With LDA, we obtain for palladium substituting for platinum in MgCu2-type Pt2Ba (substitution level 1/16) (remark: doubtful: it includes the strain energy of another functional's geometry) a ΔE_sub of 0.19 eV.
With SevenNet-l3i5 (machine-learned potential), we obtain for the MoZr3C2N2 (010) surface (space group #8) (6.4-Å-thick slab) a surface formation energy of 2.19 J/m^2.
Calculations on a neutral iridium-site vacancy in strontium iridium boride SrIr2B2 (space group #70) (supercell of 30 atoms) with PBEsol yield a D(E) averaged from about 0.4 eV below to about 0.4 eV above EF of 0.248 states/eV per atom.
With HSE06, we obtain for sulfur substituting for phosphorus (next to 3 Ga and 1 In) in Ga4In4P3As5 (space group #156) (substitution level 1/9) a calculated electronic gap between occupied and empty levels of 0.000 eV.
Calculations on the (10-10) facet of Hf3RhCo2Al3 intermetallic (space group #189) (5.9-Å-thick slab) with r2SCAN+rVV10 (remark: doubtful) yield a D(E) averaged from about 0.2 eV below to about 0.2 eV above EF of 0.896 states/eV per atom.
With HSE06, we obtain for the titanium hafnium niobium carbide TiHf2NbC4 (space group #160) a D(E) averaged from about 0.2 eV below to about 0.2 eV above EF of 0.187 states/eV per atom.
With r2SCAN+SOC, we obtain for BaMg3 (space group Fm-3m) (remark: doubtful) an average Fermi velocity of 3.249 10⁵ m/s.
Calculations on the (001) facet of ferropseudobrookite (Ti2FeO5) (15.0-Å-thick slab) with HLE16 yield a net magnetic moment μ of 0.50 Bohr magnetons per atom.
Calculations on Mg6TeSe5 (space group #12) with vdW-DF-cx (remark: doubtful) yield a reciprocal of the direction-averaged inverse hole effective mass of 0.636 m₀.
Calculations on ordered Sr2Al1.5Ga1.5 (space group #38) with r2SCAN (remark: doubtful: two programs disagree under PBEsol) yield a mixing enthalpy with respect to Cmcm Sr2Ga3 and Cmcm Sr2Al3 of -8.974 meV/atom.
Calculations on the (11-20) facet of magnesium cadmium zinc selenide Mg2CdZnSe4 (space group #156) (10.4-Å-thick slab) with r2SCAN+D3(BJ)-ATM yield a calculated bandgap of 2.47 eV.
Calculations on the strontium palladium phosphide SrPd3P (space group #12) with HSEsol yield a D(E) averaged from about 0.4 eV below to about 0.4 eV above EF of 0.334 states/eV per atom.
With N12, we obtain for Zn2In2O5 (space group R3m) (remark: doubtful) a mean electronic dielectric constant ε∞ of 4.563 and a zero-frequency electronic refractive index (directional average) of 2.136. Experimentally, Zn2In2O5 (phase not stated) has a refractive index of 2.4 (film, approximate value).
Calculations on Ti3HfC3N (space group #160) with r2SCAN yield a cell length a of 3.113 Å and a c-axis length of 30.29 Å.
With r2SCAN, we obtain for Hf substituting for Ti (6-fold site) in Ti3Nb3Si4 (space group Amm2) (1 in 9) a ΔE_sub of 0.06 eV.
With r2SCAN, we obtain for lead substituting for bismuth in a sheet of SiBiTe3 (substitution level 1/6) a calculated maximum gap around the Fermi energy of 1.478 eV and a calculated electronic gap between occupied and empty levels of 0.000 eV.
Calculations on Te substituting for S in Pd3Sn2S2 (space group I213) (1 in 8) with PBEsol yield a ΔE_sub of 0.50 eV.
Calculations on As substituting for O (next to 1 Cu) in Ca2CuO3 (space group Immm) (1 in 15) with HSE06 (remark: doubtful: the average over energy may be far from the value at the Fermi level itself, and can even change the other way) yield a D(E) averaged from about 0.4 eV below to about 0.4 eV above EF of 0.104 states/eV per atom.
Calculations on antimony substituting for lead (site 2 of 4) in lead mercury telluride Pb7HgTe8 (space group #47) (substitution level 1/14) with r2SCAN yield a cell length a of 4.554 Å, a b-axis length of 6.456 Å, a c-axis length of 18.50 Å, a ⟨d⟩ from the doped site to its 6 NNs of 3.124 Å and a lattice volume change on a per-atom basis of -0.291 %.
Calculations on Cu4Al3 intermetallic (space group #146) with HSE06 yield a volume of 13.2 Å^3/atom.
With HSE06, we obtain for tin substituting for magnesium in Mg2WRh3 intermetallic (space group #123) (substitution level 1/8) a D(E) averaged from about 0.4 eV below to about 0.4 eV above EF of 0.397 states/eV per atom.
Calculations on In substituting for Sn in Ni3Sn (space group P63/mmc) (1 in 6) with vdW-DF3-opt1 (remark: doubtful: the average over energy may be far from the value at the Fermi level itself, and can even change the other way) yield a D(E) averaged from about 0.4 eV below to about 0.4 eV above EF of 0.876 states/eV per atom.
With r2SCAN, we obtain for the (100) surface of LaRhGa (space group P4/nmm) (4.3 Å film) a D(E) averaged from about 0.2 eV below to about 0.2 eV above EF of 0.957 states/eV per atom.
With LAK, we obtain for a neutral Ge vacancy (next to 1 Ge and 3 Si) in GeSi2 (space group Amm2) (36-atom cell, Ge-rich) (remark: doubtful: it includes the strain energy of another functional's geometry) an E_form of 4.11 eV.